First-principles data

Crystal	System	Method	Remark	Result
methyl-terminated amorphous SiO₂ with residual OH (2.8 Si-CH₃ and 1.4 OH per nm²), a model of SiOCH	reaction C2H3O2* + N2H4 → AcOH + NHNH2* at a full inhibitor layer of acetic acid (bound by AcOH + OH* → C2H3O2* + H2O; 0.7 per nm²), supercell area 1.45 nm², p_gas = 10 Pa	transition-state theory on optB88-vdW//r2SCAN+rVV10	r2SCAN+rVV10 missed its lab check on layers' densities and losses; a higher saddle may lie on the way; one patch of a glass that a learned potential made; the slab may have a lower form	log10(r_net / s⁻¹) per site at 150 °C, competing reactions neglected -2.3; log10(r_net / s⁻¹) per site at 250 °C, competing reactions neglected -1.9; log10(r_net / s⁻¹) per site at 350 °C, competing reactions neglected -1.6; log10(r_net / s⁻¹) per site at 450 °C, competing reactions neglected -1.4
bare TiN(100)	reaction [C11H19O2]* + Ru(tmm)(CO)3 → [C11H19O2]Ru(tmm)(CO)2* + CO (Ru(tmm)(CO)3 = tricarbonyl(trimethylenemethane)ruthenium) at a full inhibitor layer of 2,2,6,6-tetramethyl-3,5-heptanedione (enol) (bound by Hthd → C11H19O2* + ½ H2; 1.7 per nm²), less one molecule per cell,, 1.78 nm² cell	rev-vdW-DF2//r2SCAN+rVV10	not checked against measurements; a lower path may exist; a structure isn't fully relaxed; from a constrained structure, not a true saddle; its electronic state is in doubt	ETS relative to the separated reactants 2.86 eV; ΔE‡ (from the adsorbed state) 3.85 eV
amorphous HfO₂ with 6.7 × 10¹⁴ F atoms/cm²	MoO2Cl2 adsorbed, supercell area of 1.19 nm²	transition-state theory on ωB97M-V//r2SCAN+rVV10	not checked against measurements; includes a rearrangement of the surface; one patch of a glass that a learned potential made; the slab has a lower form	Arrhenius activation energy Ea,des for desorption of the intact molecule, T = 250 °C 1.26 eV; base-10 logarithm of the rate constant for desorption of the intact molecule in s⁻¹ at 150 °C 3.0; base-10 logarithm of the rate constant for desorption of the intact molecule in s⁻¹ at 250 °C 5.9; base-10 logarithm of the rate constant for desorption of the intact molecule in s⁻¹ at 350 °C 7.8; base-10 logarithm of the rate constant for desorption of the intact molecule in s⁻¹ at 450 °C 9.1
clean (111) facet of Cu	dicarbonyl(cyclopentadienyl)cobalt adsorbed on a full inhibitor layer of aniline (bound by aniline → C6H6N* + ½ H2; 5.4 per nm²), less one molecule per cell,, supercell area 1.48 nm², p_gas = 10 Pa	transition-state theory on r2SCAN+rVV10	not checked against measurements; with estimated vibrations	log10 of the fractional coverage of physisorbed or chemisorbed intact molecules in equilibrium with the gas at 250 °C, not counting reactions -9.7
clean (0001) facet of Ru	reaction TiI4 → TiI3* + I* at a full inhibitor layer of butanethiol (bound by BuSH → C4H9S* + ½ H2; 5.7 per nm²), supercell area of 1.57 nm²	optB88-vdW//r2SCAN+rVV10	not checked against measurements; its electronic state is in doubt; the inhibitors move aside, over an unknown barrier; the top may be a constrained point on the way into the layer	ETS relative to the separated reactants 3.52 eV
bare W(110)	HfCl4 adsorbed on a full inhibitor layer of pyridine (bound by pyridine → C5H4N* + ½ H2; 4.7 per nm²), 1.48 nm² cell	r2SCAN+rVV10	not checked against measurements; the inhibitors move aside, over an unknown barrier	adsorption energy for molecular (undissociated) adsorption, negative if favourable -1.07 eV
amorphous Al2O3 with 7.2 OH per nm²	reaction O-H* + InCp → O-In* + CpH (InCp = (cyclopentadienyl)indium) at a full inhibitor layer of (dimethylamino)trimethylsilane (bound by SiMe3(NMe2) + H* → SiC3H9* + C2H7N; 2.7 per nm²), less one molecule per cell,, 1.11 nm² cell, gas at 10 Pa	transition-state theory on optB88-vdW//r2SCAN+rVV10	not checked against measurements; one patch of a glass that a learned potential made; the slab has a lower form; with estimated vibrations	activation energy of the reaction from the adsorbed state, from the local Arrhenius slope at 250 °C 0.60 eV; decadic logarithm of the rate coefficient in s⁻¹ for reaction out of the adsorbed state at 250 °C 6.6; log kb (base 10, backward reaction, s⁻¹) at 250 °C 2.6; EA (Arrhenius) for volatile product desorption at 250 °C 0.61 eV; decadic logarithm of the rate constant for release of the gaseous product from the surface in s⁻¹ at 250 °C 10.4; log10 γ (γ = reaction probability per collision) at 250 °C -0.7
Ge(100)-(2×1):H with one H per dimer atom	reaction Ge-H* + Si2H6 → Ge-SiH3* + SiH4, supercell area of 1.28 nm²	r2SCAN+rVV10	this method missed its lab check on barriers; other bonds change too	ΔE‡ (from the adsorbed state) 2.05 eV; ETS relative to the separated reactants 1.68 eV